Simulation summary

Crystal; Symmetry; Case; Functional; Remark; Result; observed
In₃S₄; Fd-3m, No. 227; -; DFT-PBEsol; -; N(E) within ~0.4 eV of E_F 0.326 states/eV per atom; -
CoPd₃; R-3m, No. 166; -; DFT (r2SCAN); -; total magnetic moment per atom 0.8 Bohr magnetons per atom; CoPd3 (phase not stated): saturation moment per atom = 0.85 μB (extrapolated to 0 K and infinite field, magnetic induction)
MgCd₃Zn₂Te₆; Cm, No. 8; -; DFT-PBEsol; -; calculated minimum direct energy gap 0.900 eV; -
BaNiSn₃; I4mm, No. 107; -; DFT (r2SCAN); -; ΔE_f -0.5 eV atom⁻¹; -
SrInVF6; P312; -; SevenNet-l3i5 (machine-learned potential); -; "C44 7.76 GPa; Voigt-Reuss-Hill Poisson ratio ν_VRH 0.367; aggregate compressional wave velocity V_P 3.076 km s⁻¹; S-wave velocity of the polycrystalline material 1.410 km s⁻¹; θ_D^el 173.9 K"; -
C₁₂H₁₆Cl₂AuN₄O₂; P-1, No. 2; -1.6% biaxial strain in the (001) plane; rVV10; doubtful: the average over energy may be far from the value at the Fermi level itself, and can even change the other way; N(E) within ~0.4 eV of E_F 0.073 states/eV per atom; -
NbCo₃Al₂; P4/mmm, No. 123; -; DFT-PBEsol; -; "C33 323.7 GPa; C44 135.2 GPa; Voigt-Reuss-Hill Poisson ratio ν_VRH 0.268; aggregate compressional wave velocity V_P 6.918 km s⁻¹; S-wave velocity of the polycrystalline material 3.897 km s⁻¹; θ_D^el 563.2 K"; -
CsKNa₂Mg₄Bi₄; I4mm, No. 107; -; DFT (r2SCAN); -; electron band mass 0.09 mₑ; -
Sr2Ti2Sb2OF2; I4/mmm; +0.75% biaxial strain in the (001) plane; PBEsol+U; -; N(E) within ~0.2 eV of E_F 0.387 states/eV per atom; -
AlGa₂NAs₂; Imm2, No. 44; -; MACE-MPA-0 (machine-learned potential); doubtful: it relaxed to a cell whose proportions differ from the given one's by over 8%; lowest q = 0 optical phonon frequency ν_opt (minus sign if imaginary) 70.09 cm^-1; -
rutile TaO₂; P4₂/mnm, No. 136; -; MS2; -; N(E) within ~0.2 eV of E_F 0.394 states/eV per atom; -
NiIr₃Ga₄; Im-3m, No. 229; -; SCAN; -; N(E) within ~0.2 eV of E_F 0.463 states/eV per atom; -
HfZr₂Ti₂O₁₀; R3m, No. 160; at 15 GPa; SevenNet-0 (machine-learned potential); -; atomic volume 10 Å³ per atom; -
Pt₄Cu₂Se₃S₃; P3m1, No. 156; on the lattice of Pt4Ag2Se3S3; DFT (r2SCAN); -; "mean distance to the closest neighbouring atom 2.437 Å; avg. NN distance at the Cu site (6 neighbors) 2.867 Å"; -
Cu₂Al₃; P-3m1, No. 164; +1.6% biaxial strain in the (10-10) plane; DFT-PBEsol; -; "N(E) within ~0.2 eV of E_F 0.280 states/eV per atom; E(ε) − E(0) 4.274 meV atom⁻¹; ⟨σ_∥⟩ (tension positive) 3.010 GPa"; -
Cr₃GaC₂; P6₃/mmc, No. 194; -; PET-OMat-S (machine-learned potential); -; "G_VRH 115.8 GPa; polycrystalline Young's modulus (Hill) 286.1 GPa; C11 316.5 GPa; C12 94.60 GPa; C13 117.8 GPa; C33 326.8 GPa"; -
Cu₆Hf₂ZrAs₆; P-31m, No. 162; -; DFT (r2SCAN); -; ΔE_f -0.5 eV atom⁻¹; -
C₁₂H₈AgN₅Se₃; C2, No. 5; -; r2SCAN+D3(BJ); -; atomic volume 13 Å³ per atom; -
YHfIr₂; P4/mmm, No. 123; -; hybrid DFT (HSE06); doubtful: it includes the strain energy of another functional's geometry; ΔE_f -1.1 eV atom⁻¹; -
CoPtCu₆; P-6m2, No. 187; -; DFT-PBEsol; -; ΔE_f 0.1 eV atom⁻¹; -
SrAu₂; P6/mmm, No. 191; -; DFT-PBEsol; -; compression modulus 60 GPa; -
Sr₃MgZr₄O₁₂; P-42m, No. 111; -; SevenNet-l3i5 (machine-learned potential); -; ΔE_f -3.1 eV atom⁻¹; -
Sn3S3Se2Te; P3m1; -; PBEsol+D3(BJ); -; calculated energy gap 0.0 eV; -
C₂H₂N₂S₂; Pbca, No. 61; at 1.5 GPa; r2SCAN+D3(BJ); without LO-TO splitting; highest-frequency Γ mode without LO–TO splitting 3191 cm^-1; -